## monoclinic Cs<sub>2</sub>NaInI<sub>4</sub> (P2/m), +1% biaxial strain parallel to (001)
DFT-LDA results
strain energy: 0.386 meV/atom
half-trace of the in-plane stress tensor (compression negative): 0.142 GPa

## tetragonal B<sub>2</sub>PAs (P-4m2), +0.75% biaxial strain parallel to (100)
PET-OMat-S (machine-learned potential) results
strain energy: 1.617 meV/atom
half-trace of the in-plane stress tensor (compression negative): 2.649 GPa

## orthorhombic ordered Ba<sub>0.25</sub>Sr<sub>0.5</sub>Ca<sub>0.25</sub>O (Cmmm), -2.4% biaxial strain parallel to (001), zero out-of-plane strain
r2SCAN meta-GGA results
strain energy: 14.52 meV/atom
half-trace of the in-plane stress tensor (compression negative): -5.946 GPa

## monoclinic LiSn<sub>2</sub>I<sub>5</sub> (C2), uniaxially strained by +2% along [100]
GGA-PBEsol results
strain energy: 0.785 meV/atom
uniaxial normal stress (compression negative): 0.325 GPa

## orthorhombic CsPbBr3 (Pnma), +2.4% uniaxial strain along [100], other dimensions held
DFT-LDA results
strain energy: 1.765 meV/atom
uniaxial normal stress (compression negative): 0.656 GPa

## Ba4P2O (Cmce), +0.5% biaxial strain in the (001) plane
r2SCAN+SOC results
strain energy: 0.296 meV/atom
half-trace of the in-plane stress tensor (compression negative): 0.296 GPa

## chalcopyrite CdSnAs2 (I-42d), -0.5% biaxial strain in the (100) plane
PET-OMat-S (machine-learned potential) results
strain energy: 0.228 meV/atom
half-trace of the in-plane stress tensor (compression negative): -0.255 GPa

## triclinic Li<sub>2</sub>CaMgBr<sub>4</sub>Cl<sub>2</sub> (P1), uniaxially strained by +2% along [010]
GGA-PBEsol results
strain energy: 1.005 meV/atom
uniaxial normal stress (compression negative): 0.672 GPa

## 3R β-CuCNS (R3m), +1% uniaxial strain along [11-20]
MACE-MPA-0 (machine-learned potential) results
strain energy: 0.133 meV/atom
uniaxial normal stress (compression negative): 0.238 GPa

## scheelite LaNbO<sub>4</sub>, uniaxially strained by -1.5% along [001]
SOGGA results
strain energy: 1.445 meV/atom
uniaxial normal stress (compression negative): -2.004 GPa

## trigonal ZrSiC<sub>2</sub> (P3m1), -1.2% biaxial strain parallel to (0001)
r2SCAN meta-GGA results
strain energy: 3.052 meV/atom
half-trace of the in-plane stress tensor (compression negative): -3.030 GPa

## anatase-type TaNO, +0.75% biaxial strain parallel to (001)
BEEF-vdW results
strain energy: 1.711 meV/atom
half-trace of the in-plane stress tensor (compression negative): 2.807 GPa

## monoclinic ordered In<sub>0.5</sub>Ga<sub>0.25</sub>Al<sub>0.25</sub>As<sub>0.75</sub>P<sub>0.25</sub> (Cm), +1% biaxial strain parallel to (001)
MACE-MPA-0+D3(BJ) (machine-learned potential) results
strain energy: 1.376 meV/atom
half-trace of the in-plane stress tensor (compression negative): 0.887 GPa

## trigonal InGa<sub>5</sub>As<sub>6</sub> (P31m), under uniaxial strain of +3% in the [11-20] direction, other dimensions fixed
GGA-PBEsol results
strain energy: 7.677 meV/atom
uniaxial normal stress (compression negative): 3.365 GPa

## tetragonal InO (I4/mmm), -1% biaxial strain parallel to (001)
GGA-PBEsol results
strain energy: 2.156 meV/atom
half-trace of the in-plane stress tensor (compression negative): -1.820 GPa

## trigonal Al<sub>2</sub>NP (P3m1), +1.6% biaxial strain parallel to (11-20)
r2SCAN meta-GGA results
strain energy: 6.052 meV/atom
half-trace of the in-plane stress tensor (compression negative): 4.141 GPa

## cubic Ti<sub>3</sub>InN (Pm-3m), -1% biaxial strain parallel to (001)
GGA-PBEsol results
strain energy: -0.345 meV/atom
half-trace of the in-plane stress tensor (compression negative): -0.514 GPa

## orthorhombic ordered BaSe<sub>0.25</sub>S<sub>0.5</sub>Te<sub>0.25</sub> (Pmmm), uniaxially strained by +0.5% along [001]
N12 results
strain energy: 0.100 meV/atom
uniaxial normal stress (compression negative): 0.242 GPa

## orthorhombic VRu<sub>2</sub> (Immm), +1.6% biaxial strain parallel to (100)
MACE-MPA-0 (machine-learned potential) results
strain energy: 10.02 meV/atom
half-trace of the in-plane stress tensor (compression negative): 7.032 GPa

## stannite Cu<sub>2</sub>ZnSnSe<sub>4</sub>, +2% biaxial strain parallel to (110)
GGA-PBEsol results
strain energy: 6.209 meV/atom
half-trace of the in-plane stress tensor (compression negative): 2.189 GPa

## CaZn4Se4Te (Imm2), +4.5% shear strain between [100] and [010]
DFT-LDA results
strain energy: 1.626 meV/atom
shear stress τ: 0.459 GPa

## tetragonal GeS<sub>2</sub> (I-42d), uniaxially strained by -2.4% along [110]
MACE-MPA-0 (machine-learned potential) results
strain energy: 0.994 meV/atom
uniaxial normal stress (compression negative): -0.540 GPa

## rhombohedral Ag<sub>3</sub>TaSSe<sub>3</sub> (R3m), -0.75% biaxial strain parallel to (0001)
PET-OMat-S (machine-learned potential) results
strain energy: 0.331 meV/atom
half-trace of the in-plane stress tensor (compression negative): -0.237 GPa

## Sc2InAlN4 (R-3m), -1.5% biaxial strain in the (0001) plane
PET-OMAD-S (machine-learned potential) results
strain energy: 7.288 meV/atom
half-trace of the in-plane stress tensor (compression negative): -7.482 GPa

## cubic MgTi<sub>2</sub>O<sub>4</sub> (Fd-3m), uniaxially strained by -1% along [001]
PET-MAD-S 1.6 (machine-learned potential) results
strain energy: 0.381 meV/atom
uniaxial normal stress (compression negative): -1.138 GPa

## rhombohedral ordered Sc<sub>0.75</sub>Al<sub>0.25</sub>N (R-3m), +2% biaxial strain parallel to (0001), zero out-of-plane strain
GGA-PBEsol results
strain energy: 13.63 meV/atom
half-trace of the in-plane stress tensor (compression negative): 10.38 GPa

## hexagonal Li<sub>10</sub>N<sub>3</sub>Br (P-6m2), +2% biaxial strain parallel to (0001)
PBEsol+D3(BJ) results
strain energy: 3.562 meV/atom
half-trace of the in-plane stress tensor (compression negative): 2.409 GPa

## K2AgIrCl6 (P-3m1), [1-100] axis strained uniaxially by +1%
DFT-LDA results
strain energy: 0.172 meV/atom
uniaxial normal stress (compression negative): 0.289 GPa

## antiperovskite Sr<sub>3</sub>SnO, -2.4% biaxial strain parallel to (001)
r2SCAN meta-GGA results
strain energy: 11.31 meV/atom
half-trace of the in-plane stress tensor (compression negative): -2.947 GPa

## trigonal Cs<sub>2</sub>LiInCl<sub>6</sub> (P-3m1), uniaxially strained by -0.75% along [1-100]
r2SCAN+D3(BJ)-ATM results
strain energy: 0.145 meV/atom
uniaxial normal stress (compression negative): -0.220 GPa